- Al5 As4 In1 P2 in P3m1, #156, under biaxial strain of -1.5% in the (0001) plane: r2SCAN electron effective mass 0.33 electron masses
- α-CF4 in C2/c, at 0.5 GPa: HSE06+D3 electron effective mass 0.66 electron masses
- Sc2O3 in C2/m, +1.2% shear strain between [001] and [010]: SOGGA11 (remark: doubtful) electron effective mass 3.02 electron masses
- cadmium lead sulfide CdPb₄S₅ in I4/mmm, #139, keeping the CdPb₄Se₅ lattice: r2SCAN electron effective mass 0.29 electron masses